| crystal | symmetry | system | method | remark | result | expt. |
|---|---|---|---|---|---|---|
| CaAg2 | P6/mmm | - | HSE03 | - | theoretical Eg 0.00 eV | - |
| Zn3Al2S5Se | R3 | - | PET-OMat-S (machine-learned potential) | without LO-TO splitting | highest-frequency Γ mode without LO–TO splitting 417 1/cm | - |
| AsS | C2/c | - | rev-vdW-DF2 | - | minimum distance from As to any other atom 2.271 Å | - |
| Hf5MoNi4 | P4/mmm | - | HSE06 | - | N(E) within ~0.2 eV of EF 0.637 states/eV per atom | - |
| HfZrSnSe6 | P3m1 | - | r2SCAN | - | ΔEf -0.85 eV/atom | - |
| Ti5NbAl2C4 | P3m1 | - | PBEsol | - | N(E) within ~0.4 eV of EF 0.333 states/eV per atom | - |
| Rb2AgBiBr6 | Fm-3m | under uniaxial strain of +2% in the [111] direction, other dimensions fixed | PBEsol | - | strain-induced change in total energy 1.302 meV/atom; uniaxial stress (tension positive) 0.658 GPa | - |
| Mn2SnAl | P4/mmm | - | LDA | doubtful: it includes the strain energy of another functional's geometry | ΔEf 0.18 eV/atom | - |
| In5AlP5Sb | Pmm2 | under uniaxial strain of +2% in the [100] direction | r2SCAN | - | d_max from Al to its first coordination shell 2.447 Å; average strain perpendicular to the loading direction -0.552 % | - |
| hashemite (barium chromate(VI)) | - | - | r2SCAN | - | ΔEf -2.53 eV/atom | formation enthalpy = -2.4667 eV/atom (298 K) |
| Ba3MnO4 | R-3c | - | HSE06 | - | theoretical Eg 1.61 eV | - |
| Zr2TiSnS8 | P-3m1 | - | rev-vdW-DF2 | - | theoretical minimum direct energy gap 0.443 eV | - |
| C3H7PO2 | P-1 | - | LDA | - | theoretical minimum direct energy gap 4.303 eV | - |
| Pt3AgNi4 | P2/m | - | TASK | - | net magnetization 0.49 μ_B/atom | - |
| WC2 | R-3m | - | PBEsol | - | ΔEf 0.96 eV/atom | - |
| EuPd5 | P6/mmm | - | PET-OMat-S (machine-learned potential) | - | GH 47.08 GPa; VRH-averaged elastic modulus E 124.4 GPa; c11 166.7 GPa; c12 83.73 GPa; c13 82.28 GPa; c33 217.6 GPa | - |
| L12 TiPt3 | Pm-3m | under uniaxial strain of -0.5% in the [001] direction | optB88-vdW | - | mean Fermi speed 2.199 10⁵ m/s; strain-induced change in total energy 0.239 meV/atom; uniaxial stress (tension positive) -1.034 GPa | - |
| HfZrVN2 | Cm | - | MACE-MPA-0 (machine-learned potential) | - | lowest optical phonon frequency at Γ (imaginary shown as negative) 107.0 1/cm | - |
| magnesium orthostannate | C2/m | under uniaxial strain of +1.5% in the [100] direction | RS-DDH | - | theoretical Eg 5.04 eV | - |
| CaMg2Ag4 | I4/mmm | - | PBEsol+D3 | - | ΔEf -0.34 eV/atom | - |
| Al6GaP4As3 | R3m | -1.6% biaxial strain parallel to (0001) | r2SCAN | - | theoretical Eg 1.24 eV | - |
| La4Sc4Ge4CN | Cmmm | under uniaxial strain of +0.8% in the [100] direction | r2SCAN | - | volume per atom 22.8 Å³/atom | - |
| Y3TiO | Pm-3m | - | MS-PBEl | - | volume per atom 22.8 Å³/atom | - |
| copper(I) dicyanamide | Pnma | - | PET-OMat-S (machine-learned potential) | doubtful: it relaxed to a cell whose proportions differ from the given one's by over 8% | maximum zone-centre phonon frequency ω_max of the modelled cell 2319 1/cm | - |